HfZrSn (space group Pnma), neutral Hf-on-Sn antisite, 24-atom cell by HSE06 -> near-Fermi-level density of states (DOS, window half-width ≈ 0.4 eV) 0.602 states/eV per atom